a-InGaO (In:Ga = 1:2), In atom (bonded to 5 O; 2.80 Å from the defect) at interstitial H (charge -1; as a hydroxyl; nearest metals In at 2.4 Å, In at 2.7 Å, In at 2.7 Å, In at 2.8 Å and In at 3.0 Å) by LAK on r²SCAN geometries (remark: such values missed their lab check, which had only other elements; a learned potential made the glass; it may ionize in a larger cell; metals trap two of the electrons, and in HSE06 such forms are almost never as stable as charge +1; includes a lasting rearrangement of the glass) → quadrupole coupling C_Q of ¹¹⁵In -144 MHz
gaseous Ga(SH)3, name: tris(sulfanyl)gallium by ωB97M-V//ωB97X-D3(BJ) → S 3p share of the orbital emptied by vertical ionization 99 %, root-mean-square radius of the orbital emptied by vertical ionization 2.1 Å
amorphous Si₃N₄ terminated with 4.3 F atoms and 4.3 NH groups per nm², etch step (*N)2SiF2 + HF(g) + HF(g) → (*N)SiF3 + *NH + HF(g) (HF breaking the Si-N back bond, with a second HF as the proton's relay; once the site has reacted with 1 HF), fourfold-coordinated Si, initially 1.58/1.58 Å from its F neighbors and 1.72/1.74 Å from its N neighbors, 1.72 Å bond dissociates, 1.16 nm² simulation cell by r²SCAN+rVV10 (remark: its edge-sharing tetrahedra may be unusually reactive; one patch of a glass that a learned potential made; one site of one small amorphous model; the surface is metastable, as it has a lower form) → length of the new Si-F bond in the product 1.57 Å, length of the new N-H bond in the product 1.01 Å
non-crystalline In–Ga–Zn oxide with [In]:[Ga]:[Zn] = 1:3:6, O atom (bonded to 2 In and 1 Zn; 2.99 Å from the defect) at an O vacancy holding two H (charge 0; as two H on metals; the missing O was bonded to 1 Ga and 3 Zn; nearest metals Zn at 2.0 Å, Zn at 2.1 Å, Ga at 2.6 Å, Zn at 2.8 Å and Zn at 3.3 Å) by LAK on r²SCAN geometries (remark: such values missed their lab check; a learned potential made the glass) → quadrupole coupling C_Q of ¹⁷O 4.62 MHz
loss of one H atom from adsorbed CH₃C(N)NH₂ to the Co(0001) surface, leaving CH₃C(N)NH* and H* by rev-vdW-DF2 → N-H distance in the transition state (breaking bond) 1.45 Å, magnitude of the transition state's imaginary frequency (rigid slab) 1275 cm-1, net Bader charge on the adsorbate in the transition state -0.77 e, zero-point correction to the forward barrier -0.22 eV
AlN (wurtzite), Ca content 33.3% and Ta content 16.7% of cation sites, σ = 0, monodomain, single SQS configuration, Al₂₄Ca₁₆Ta₈N₄₈ by r²SCAN+rVV10 → clamped-ion elastic constant C33 336 GPa
nitrogen substituting for oxygen in amorphous Ga₂O₃, site: O, original coordination: 3 Ga (1.81, 1.87, 1.92 Å), Fermi level: CBM, reference states: ½N₂ and ½O₂ by hybrid DFT (HSE06) (remark: a learned potential made the glass; not checked against measurements, and a related check on crystals missed; a single hole may be bound too weakly; one site in one model) → formation energy (charge 0) 4.90 eV
IrSn4 (Ccce), r2SCAN structure, axes c < a < b by HSE06 + Boltzmann transport with a constant relaxation time (remark: the same calculation in r2SCAN missed its lab check on Hall coefficients for a constant mean free path) → ordinary weak-field Hall coefficient at 295 K (negative if electron-like) (field along a) 2.74 ×10⁻¹⁰ m³/C, ordinary weak-field Hall coefficient at 295 K (negative if electron-like) (field along b) 5.97 ×10⁻¹⁰ m³/C, ordinary weak-field Hall coefficient at 295 K (negative if electron-like) (field along c) 4.76 ×10⁻¹⁰ m³/C, ordinary weak-field Hall coefficient at 295 K (negative if electron-like) (averaged over directions) 4.49 ×10⁻¹⁰ m³/C
gas-phase reaction BCl2(NCO) → BCl2 + NCO by r²SCAN-D4//PBE0-D3(BJ) (remark: not checked against measurements) → bond dissociation enthalpy at 298 K 530.1 kJ/mol
isolated slab with 8 metal-atom layers built from bulk non-polar Pbcn HfO₂ in the (001) orientation, indices defined for lattice constants 4.9, 5.7, 5.2 Å, nothing adsorbed by r²SCAN+rVV10 (remark: not checked against measurements) → surface stress along the cell's 4.90 Å edge (positive if tensile) 1.26 N/m, surface stress perpendicular to the cell's 4.90 Å edge (positive if tensile) -1.06 N/m, magnitude of the shear surface stress along the cell's 4.90 Å edge 0.01 N/m
clean Ru(0001), reaction Ru(tmm)(CO)3 → C7H5O3Ru* + H* (by C-H scission; Ru(tmm)(CO)3 = tricarbonyl(trimethylenemethane)ruthenium) at a full inhibitor layer of methanesulfonic acid (bound by MeSO3H → CH3SO3* + ½ H2; 5.7 per nm²), in-plane cell area 1.57 nm², pressure of the gas 10 Pa by transition-state theory on optB88-vdW//r²SCAN+rVV10 (remark: not checked against measurements; a higher saddle may lie on the way; an inhibitor lifts off the surface, over an unknown barrier; assumes that the H is carried off; includes a rearrangement of the surface; the inhibitors move aside, over an unknown barrier; with estimated vibrations) → log10 of the net rate per site in s⁻¹, ignoring competing reactions (150 °C) -26.2, log10 of the net rate per site in s⁻¹, ignoring competing reactions (250 °C) -21.5, log10 of the net rate per site in s⁻¹, ignoring competing reactions (350 °C) -18.2
polar orthorhombic (Pca21) ZrO2 with Ca on 3.12% of the cation sites, compensating vacancies on 1.56% of the O sites and uncompensated vacancies on 3.12% of the O sites, stress-free, one quasi-random Zr31CaO61 cell, single domain, axis 1 the long one and 3 along the polarization as counted from fluorite by r²SCAN+rVV10 (remark: not checked against measurements) → elastic constant C44 79 GPa, elastic constant C55 77 GPa, elastic constant C66 108 GPa
the gas-phase reaction Ge(OtBu)4 + HF → GeF(OtBu)3 + tBuOH by ωB97M(2)//PBE0-D3(BJ) (remark: not checked against measurements) → reaction enthalpy at 298 K -19.3 kJ/mol
clean W(110), MoCl5 adsorbed on a full inhibitor layer of trimethoxy(propyl)silane (bound by Si(nPr)(OMe)3 → SiC5H13O2* + CH2O* + ½ H2; 2.0 per nm²), in-plane cell area 1.48 nm², pressure of the gas 10 Pa by transition-state theory on optB88-vdW//r²SCAN+rVV10 (remark: not checked against measurements; the reference layer relaxed to a lower form; with estimated vibrations) → log10 of the equilibrium fractional coverage by the intact molecule, ignoring reactions (400 °C) 0.0
gaseous Fe(allyl)⁺, triplet, cation of: (allyl)iron by ωB97X-D3(BJ) (remark: a ground state's spin is unsure) → zero-point energy 1.903 eV
non-crystalline In–Ga–Zn oxide with [In]:[Ga]:[Zn] = 3:2:1, O atom (bonded to 1 In, 1 Ga and 1 Zn at 1.82 to 2.07 Å), non-defective cell, melt-quench realization 2 by LAK on r²SCAN geometries (remark: such values missed their lab check; a learned potential made the glass) → quadrupole coupling C_Q of ¹⁷O 3.45 MHz
pseudomorphic Al overlayer on bare θ-TaN(0001)-Ta by r²SCAN+rVV10 (remark: this method missed its lab check on wetting; the slab's magnetism may be an artefact) → energy per atom to add monolayer 1 from the unstrained bulk metal (negative if it wets) -1.04 eV, energy per atom to add monolayer 2 from the unstrained bulk metal -0.12 eV, energy per atom to add monolayer 3 from the unstrained bulk metal -0.02 eV, change in surface energy from the first monolayer, against the bulk metal -2.25 J/m², binding energy per atom of the first monolayer against free atoms (positive if bound) 4.78 eV
hexagonal BN, Sc at the B position (Sc_B) by hybrid DFT (HSE06) → zero phonon line (hole capture at charge -1) 5.01 eV, relaxation energy (hole capture at charge -1) 0.96 eV, mean phonon energy (hole capture at charge -1) 109 meV, lower bound on the Huang Rhys factor (hole capture at charge -1) 8.8, classical barrier to nonradiative capture (hole capture at charge -1) 4.24 eV, emission peak if radiative (hole capture at charge -1) 4.05 eV
amorphous Al₂O₃ with 7.2 OH/nm², reaction O-H* + GaMe3 → O-GaMe2* + CH4 (GaMe3 = trimethylgallium) at a full inhibitor layer of (dimethylamino)trimethylsilane (bound by SiMe3(NMe2) + H* → SiC3H9* + C2H7N; 2.7 per nm²), less one molecule per cell,, 1.11 nm² supercell by optB88-vdW//r²SCAN+rVV10 (remark: not checked against measurements; one patch of a glass that a learned potential made; the slab has a lower form) → transition-state energy (relative to the separated reactants) -0.93 eV, activation barrier (from the adsorbed state) 0.40 eV, shift of the transition-state energy by the inhibitor (inhibited less uninhibited surface, each at its best site) -0.08 eV, reaction energy (from the separated reactants to the adsorbed products) -2.76 eV, reaction energy (from the separated reactants to the separated products) -2.41 eV
gaseous HfF2(NMe2)2, name: bis(dimethylamido)difluorohafnium by binary-encounter-Bethe (BEB) theory on Hartree-Fock orbitals with an ωB97M-V threshold (remark: not checked against measurements; Hartree-Fock's electronic state may differ from DFT's) → total electron-impact ionization cross section at 70 eV 19.7 Å², total electron-impact ionization cross section at 100 eV 19.8 Å², total electron-impact ionization cross section at 200 eV 16.5 Å², total electron-impact ionization cross section at 500 eV 10.1 Å², total electron-impact ionization cross section at 1000 eV 6.21 Å²
amorphous Ta₂O₅ with 4.7 OH/nm², reaction O-H* + MoO2Br2 → O-MoO2Br* + HBr, in-plane cell area 1.27 nm², pressure of the gas 10 Pa by transition-state theory on rev-vdW-DF2//r²SCAN+rVV10 (remark: this method missed its lab check on sticking probabilities; a lower path may exist; includes a surface proton's move; one patch of a glass that a learned potential made; the product isn't quite the equation's; the slab has a lower form; with estimated vibrations) → log10 of the net rate per site in s⁻¹, ignoring competing reactions (150 °C) 4.2, log10 of the net rate per site in s⁻¹, ignoring competing reactions (250 °C) 4.1, log10 of the net rate per site in s⁻¹, ignoring competing reactions (350 °C) 3.9, log10 of the net rate per site in s⁻¹, ignoring competing reactions (450 °C) 3.5
gaseous NiH2, name: nickel dihydride by ωB97M-V//ωB97X-D3(BJ) (remark: not checked against measurements) → anion vertical detachment energy 1.83 eV
Ge3≡Ge• dangling bond near the GeO₂/Ge(001) interface, 1.5 Å into the Ge from interface 2, total charge 0, reaction: Ge• + H2 → Ge-H + H by LC-ωPBE (remark: one path at one site in one model; the released atom ends up bonded, not free; the reactants have a lower arrangement; not checked against measurements) → energy of the initial state relative to the neutral dangling bond alone and H2 in the gas 0.24 eV
gas-phase ion-pair formation e⁻ + Ru(CO)2(PMe3) → Ru(CO)2⁻ + PMe3⁺ + e⁻ by r²SCAN-D4//ωB97X-D3(BJ) (remark: not checked against measurements) → thermochemical threshold energy at 0 K 7.99 eV
α-cristobalite SiO₂(101) surface with a single-silanol density of 4.9 nm⁻², reaction O-Sn(NMe2)3* + H2O → O-Sn(NMe2)2(OH)* + HNMe2 (co-reactant's ligand exchange; following O-H* + Sn(NMe2)4 → O-Sn(NMe2)3* + HNMe2; the grafted Sn is bonded to one O of the surface), 1.63 nm² surface cell by transition-state theory on HSE06-D3(BJ)//r²SCAN+rVV10 (remark: r2SCAN+rVV10 missed its lab check on barriers; a barrierless path may exist; a lower path may exist; the products lie above the transition state) → log10 of the rate of crossing the barrier in s⁻¹ (from the gas at 1 Torr, per free site, 300 °C) 4.7, log10 of the rate of crossing the barrier in s⁻¹ (from the gas at 1 Torr, per free site, 400 °C) 4.2, log10 of the rate constant of crossing the barrier in s⁻¹ (from the adsorbed state, 100 °C) 8.4, log10 of the rate constant of crossing the barrier in s⁻¹ (from the adsorbed state, 200 °C) 9.1, log10 of the rate constant of crossing the barrier in s⁻¹ (from the adsorbed state, 300 °C) 9.5, log10 of the rate constant of crossing the barrier in s⁻¹ (from the adsorbed state, 400 °C) 9.9
ZnBr adsorbed on Mo(110) by optB88-vdW//rev-vdW-DF2 (remark: the same calculation in rev-vdW-DF2 missed its lab check) → formation energy (against Zn(s), HBr(g) and H2(g)) -2.21 eV
NH₃ on unpassivated, bare Re(0001), molecular adsorption, coverage 0.95 nm⁻² by vdW-DF2 → shortest bond from adsorbate N to surface Re 2.37 Å
zinc blende GeSi, interstitial Fe (Feᵢ), growth conditions chosen to minimise the dopant's formation energy, Fe chemical potential -0.84 eV referenced to the element by r²SCAN with HSE06 band edges (remark: a lower state may be missing; not checked against measurements) → formation energy with Fermi level at valence band top (charge +1) 2.39 eV, formation energy with Fermi level at valence band top (charge 0) 2.72 eV, formation energy with Fermi level in mid gap 2.72 eV
SiOCN (amorphous, 11 at% H, model formula Si₄₀O₄₀N₁₈C₁₀H₁₄), reaction Si-O + H2O → Si-OH + H-O of one molecule with one Si-O bond, scission of one 1.68 Å bond chosen for its low-lying transition state, with 2 O and 2 C around the attacked silicon and 2 Si subtending 133° at the leaving oxygen by r²SCAN+rVV10 (remark: this method missed its lab check on reaction energies; the glass is a bond-switching model; the attacked bond doesn't fully break) → free energy of reaction (each gas at 1 bar, 25 °C) 0.78 eV, free energy of reaction (each gas at 1 bar, 400 °C) 1.40 eV, free energy of reaction (each gas at 1 bar, 900 °C) 2.20 eV
N₂* → 2 N* on N-precovered Rh(111) (6.0 N/nm²), surface cell area 1.01 nm² by optB88-vdW//rev-vdW-DF2 (remark: the same calculation in rev-vdW-DF2 missed its lab check on clean surfaces' barriers; the layer has a lower arrangement that the search missed) → activation barrier from the adsorbed reactant 3.15 eV, energy of the transition state relative to the gas-phase reactant 2.58 eV, energy of the transition state less that on the clean surface, both relative to the gas 0.87 eV
reaction Rh(CO)(NH₃)(g) → Rh(NH₃)(g) + CO(g) by PBE0-D3(BJ)//ωB97X-D3(BJ) (remark: not checked against measurements) → bond dissociation energy at 0 K 2.77 eV
the reaction MoOCl* → MoCl* + O* on Si-terminated Mo5Si3(110) by harmonic transition-state theory on rev-vdW-DF2 (remark: this method missed its lab check on barriers; the saddle has no imaginary mode on a rigid slab) → log10 of the forward rate constant in s⁻¹ (200 °C) 11.0, log10 of the forward rate constant in s⁻¹ (300 °C) 11.5, log10 of the forward rate constant in s⁻¹ (400 °C) 11.7, log10 of the backward rate constant in s⁻¹ (300 °C, per site at unit coverages) 8.6